DFT results

According to DFT (LDA), the (010) surface of FeCo2Pt (C2/m) (3.9 Å film) has a γ_surf of 2.79 J/m².

At the DFT-r2SCAN level, a (110)-oriented ordered Sc0.5In0.5N surface (P4/mmm) (d_slab = 11.4 Å) shows a γ_surf of 1.11 J/m².

At the DFT-PBEsol level, a (010)-oriented silver copper sulfide surface (Pnma) (d_slab = 4.0 Å) shows a γ_surf of 0.38 J/m².

At the PET-OMat-S (machine-learned potential) level, a (100)-oriented Si2CGe surface (Pmn21) (d_slab = 5.2 Å) shows a γ_surf of 1.18 J/m².

According to DFT-r2SCAN, the (11-20) surface of anti-CdCl2-type Cs2O (R-3m) (4.1 Å film) has a γ_surf of 0.17 J/m².

According to DFT-PBE, a (001)-oriented lithium nickelate surface (I41/amd) (d_slab = 8.3 Å) has a γ_surf of 1.17 J/m².

According to PET-OMat-S (machine-learned potential), a (001)-oriented manganese diselenide surface (Pa-3) (d_slab = 11.6 Å) (remark: not the ground state) has a γ_surf of 0.58 J/m².

At the DFT-PBEsol level, the (110) facet of CsLi2Cl3 (cesium lithium chloride) (Cmcm) (d_slab = 7.3 Å) shows a γ_surf of 0.09 J/m².

At the RPBE level, the (010) facet of HfMoAs4 (hafnium molybdenum arsenide) (Cm) (d_slab = 10.1 Å) (remark: doubtful: it includes the strain energy of another functional's geometry) shows a γ_surf of 1.28 J/m².

At the DFT-PBEsol level, a (100)-oriented zirconium monogermanide surface (Pnma) (d_slab = 10.5 Å) shows a γ_surf of 2.28 J/m².

According to rev-vdW-DF2, the (10-10) facet of TiNb3Ru6Al2 intermetallic (P-3m1) (d_slab = 3.8 Å) (remark: doubtful: it includes the strain energy of another functional's geometry) has a γ_surf of 2.86 J/m².

According to DFT-PBE, the (11-20) surface of HgZnTe2 (P3m1) (9.0 Å film) has a γ_surf of 0.10 J/m².

At the DFT-PBEsol level, the (010) facet of TaIrSi (tantalum iridium silicide) (Pnma) (d_slab = 5.7 Å) shows a γ_surf of 3.13 J/m².

At the DFT-PBE level, a (010)-oriented silver(I) selenide surface (Cmcm) (d_slab = 15.5 Å) (remark: doubtful: it includes the strain energy of another functional's geometry) shows a γ_surf of 0.11 J/m².

According to DFT-PBEsol, a (11-20)-oriented ordered Cd0.2Hg0.2Zn0.6S surface (R3m) (d_slab = 7.8 Å) has a γ_surf of 0.34 J/m².

According to RPBE, a (100)-oriented ordered W0.5Mo0.5Si2 surface (C2/m) (d_slab = 3.9 Å) (remark: doubtful: it includes the strain energy of another functional's geometry) has a γ_surf of 2.20 J/m².